Relaxed structures from a DFT study of the aqueous cleavage of the Mo-O bond of MoO2(OH)-OMoO2OH (a cluster model of MoO3) by HF; 4 further explicit waters

They can include metastable forms and fragments. Learned potentials proposed many of the starting structures.

The reactants' complex (1 F, 11 H, 2 Mo and 11 O atoms, singlet), relaxed in B3LYP-D4 in a continuum of water:
25
pbc="F F F"
O 1.806 2.809 2.829
Mo 0.981 1.663 1.848
O 0.193 2.492 0.531
O 2.13 0.517 1.207
O -0.319 0.736 2.897
Mo -1.608 -0.599 2.709
O -2.832 -0.053 1.641
O -2.308 -0.932 4.228
O -0.849 -2.137 2.059
F -0.279 -2.346 -0.346
O 1.821 -1.18 -0.713
O 1.503 0.331 -2.869
O -2.028 -0.493 -1.055
O -0.606 1.45 -1.7
H 1.31 -0.141 -3.697
H -0.625 -2.248 1.056
H 1.943 -0.514 0.046
H 1.738 -0.645 -1.559
H 0.914 -1.694 -0.559
H -1.401 -1.234 -0.851
H 2.251 0.918 -3.069
H -2.432 -0.28 -0.188
H -1.221 0.624 -1.428
H -0.275 1.874 -0.837
H 0.193 1.081 -2.18

The products' complex (1 F, 11 H, 2 Mo and 11 O atoms, singlet), relaxed in B3LYP-D4 in a continuum of water:
25
pbc="F F F"
O 1.337 -3.929 -1.654
Mo 1.007 -2.415 -0.944
O 0.336 -1.361 -2.118
O 2.616 -1.716 -0.326
O -0.196 -2.657 0.435
Mo 1.484 0.986 2.015
O 2.367 0.817 0.524
O 1.491 -0.525 2.81
O -0.175 1.398 1.649
F 2.284 2.304 3.108
O 1.123 1.345 -1.924
O -2.732 0.399 -1.178
O -1.84 -0.768 1.143
O -0.955 2.179 -0.744
H 2.617 -0.757 -0.04
H -1.713 1.513 -0.968
H -3.646 0.721 -1.128
H -0.119 1.88 -1.294
H 0.869 0.424 -2.148
H -2.585 -0.12 -0.351
H -1.306 0.002 1.451
H -0.841 -1.925 0.722
H -2.416 -1.013 1.884
H -0.7 1.981 0.208
H 1.695 1.238 -1.132

An intermediate (1 F, 11 H, 2 Mo and 11 O atoms, singlet), relaxed in B3LYP-D4 in a continuum of water:
25
pbc="F F F"
O 2.388 -2.076 0.357
Mo 2.501 -0.427 -0.191
O 2.6 0.642 1.198
O 3.922 -0.247 -1.151
O 0.974 0.009 -1.201
Mo -0.793 0.401 -1.725
O -0.789 -1.916 -1.913
O -0.934 2.024 -1.208
O -0.635 0.512 -3.41
F -2.668 -0.033 -1.647
O -1.147 -0.236 0.588
O -0.165 3.558 0.952
O -0.239 -2.727 0.605
O 0.295 1.35 2.112
H -0.297 0.719 1.587
H -0.866 -1.184 0.739
H -0.627 -2.383 -1.054
H -1.614 -2.285 -2.266
H -2.086 -0.193 0.833
H -0.892 4.077 1.331
H -0.52 3.175 0.117
H -0.508 -3.491 1.136
H 0.745 -2.657 0.656
H 1.244 1.097 1.839
H 0.111 2.291 1.715

An intermediate (1 F, 11 H, 2 Mo and 11 O atoms, singlet), relaxed in B3LYP-D4 in a continuum of water:
25
pbc="F F F"
O 1.338 -1.718 0.886
Mo 2.16 -0.575 -0.323
O 2.781 0.791 0.5
O 3.45 -1.401 -1.079
O 0.972 -0.025 -1.615
Mo -0.381 1.26 -2.155
O -1.175 0.848 -0.022
O 0.297 2.682 -1.526
O -0.015 1.306 -3.815
F -2.211 1.827 -2.305
O -1.479 -0.766 -2.447
O 0.499 -0.715 3.097
O -1.348 -1.906 -0.012
O 0.498 1.753 1.918
H 1.385 1.716 1.508
H -2.406 -0.685 -2.723
H -0.586 1.197 0.694
H -1.329 -0.103 0.175
H -1.484 -1.329 -1.63
H 1.004 -1.349 1.789
H -0.406 -1.015 3.281
H -0.44 -2.114 0.291
H -1.936 -2.558 0.399
H 0.4 2.646 2.285
H 0.413 0.232 2.83

An intermediate (1 F, 11 H, 2 Mo and 11 O atoms, singlet), relaxed in B3LYP-D4 in a continuum of water:
25
pbc="F F F"
O 1.641 -2.414 -0.29
Mo 1.956 -0.735 -0.121
O 3.07 -0.709 1.452
O 3.181 -0.391 -1.252
O 0.409 -0.112 -1.093
Mo -1.266 -0.312 -1.887
O -1.126 -2.374 -0.73
O -1.608 1.29 -2.366
O -0.882 -1.115 -3.342
F -3.09 -0.931 -1.712
O -1.852 0.266 0.338
O 0.333 -0.742 1.609
O -0.679 2.646 0.633
O 1.831 1.53 0.443
H 0.929 1.932 0.509
H -2.792 0.203 0.568
H -1.559 -3.116 -1.18
H -0.2 -2.653 -0.569
H -1.564 1.204 0.507
H 0.52 -0.107 2.318
H -0.554 -0.486 1.26
H -0.871 3.254 -0.1
H -0.81 3.17 1.44
H 2.282 1.742 1.276
H 2.7 -1.04 2.286

The products' complex (1 F, 11 H, 2 Mo and 11 O atoms, singlet), relaxed in B3LYP-D4 in a continuum of water:
25
pbc="F F F"
O -0.5 -4.013 -3.071
Mo -0.402 -2.757 -1.922
O -0.666 -1.247 -2.697
O 1.297 -2.797 -1.166
O -1.69 -3.041 -0.641
Mo 1.207 0.506 1.346
O 1.895 -0.674 0.313
O 0.793 -0.33 2.762
O -0.542 0.691 0.627
F 2.831 1.35 1.935
O 0.544 2.548 2.304
O 1.685 2.061 -0.356
O -2.449 -1.2 0.964
O -0.433 1.392 -1.957
H 1.584 -2.009 -0.623
H -1.087 1.952 -2.402
H 1.046 1.98 -1.102
H -0.521 0.492 -2.346
H -0.407 2.611 2.494
H 1.638 2.987 -0.066
H -1.757 -0.492 0.911
H -2.003 -2.297 0.005
H -2.422 -1.521 1.878
H -0.639 1.006 -0.314
H 0.998 2.802 3.124

The products' complex (1 F, 11 H, 2 Mo and 11 O atoms, singlet), relaxed in B3LYP-D4 in a continuum of water:
25
pbc="F F F"
O -0.905 -2.196 -2.47
Mo -1.473 -0.812 -1.268
O -1.289 1.019 -0.606
O -3.12 -0.843 -1.696
O -1.399 -1.573 0.268
Mo 1.489 0.775 2.59
O 1.715 2.38 3.097
O 2.949 -0.017 2.96
O 1.73 1.036 0.68
F 0.431 0.165 4.082
O -0.671 1.151 1.963
O 0.863 -0.625 -1.226
O 0.819 -1.353 1.861
O -0.988 0.431 -3.23
H -0.719 1.643 -1.084
H 1.442 1.901 0.344
H 1.238 -0.275 -2.05
H -0.91 1.095 0.993
H 0.038 -2.43 -2.433
H 0.007 -1.418 1.305
H 1.203 -0.032 -0.5
H -1.339 0.644 2.449
H 1.511 -1.82 1.367
H -1.513 1.24 -3.353
H -1.108 -0.087 -4.043

The reactants' complex (1 F, 11 H, 2 Mo and 11 O atoms, singlet), relaxed in B3LYP-D4 in a continuum of water:
25
pbc="F F F"
O -2.362 2.357 -2.29
Mo -1.799 1.089 -1.278
O -3.006 0.754 -0.082
O -1.515 -0.358 -2.254
O -0.186 1.623 -0.436
Mo 1.024 1.364 0.965
O 2.155 2.618 0.771
O 0.127 1.804 2.335
O 2.202 0.211 -0.635
F -1.666 -0.773 -4.675
O -2.193 -0.833 2.035
O 0.31 -0.718 1.232
O 2.571 0.341 2.153
O 0.552 -1.826 -1.206
H -0.631 -0.771 1.588
H 1.749 -0.6 -0.982
H 3.099 -0.059 -0.381
H -2.346 -0.363 2.869
H -2.596 -0.263 1.34
H 2.244 -0.431 2.647
H 0.347 -1.295 0.428
H 3.056 0.901 2.784
H -0.222 -1.448 -1.686
H -1.605 -0.597 -3.705
H 0.691 -2.726 -1.537

The reactants' complex (1 F, 11 H, 2 Mo and 11 O atoms, singlet), relaxed in B3LYP-D4 in a continuum of water:
25
pbc="F F F"
O 0.262 -0.526 2.577
Mo 1.345 0.162 1.445
O 2.893 -0.07 2.113
O 0.982 2.021 1.512
O 1.215 -0.926 -0.055
Mo -0.134 -1.291 -1.422
O -1.417 -0.623 -2.678
O 0.739 -2.321 -2.453
O -1.116 -2.334 -0.477
F -3.298 0.103 1.228
O -1.003 0.539 -0.13
O 2.809 1.349 -0.463
O -2.107 -1.813 2.015
O 0.972 0.557 -2.268
H 1.651 0.957 -1.666
H -1.886 0.452 0.299
H 3.009 2.28 -0.274
H -2.131 -0.062 -2.33
H -0.992 1.403 -0.569
H -1.284 -1.414 2.383
H 3.667 0.925 -0.625
H -1.805 -2.184 1.152
H -2.828 -0.748 1.617
H 0.054 2.284 1.645
H 0.404 1.28 -2.577
